With PW6B95-D3(BJ)//ωB97X-D3(BJ), we obtain for SiF₄ + PH₃ → PH₂SiF₃ + HF (gas-phase protonolysis) a H(products) − H(reactants) at 298 K of 126.7 kJ mol⁻¹.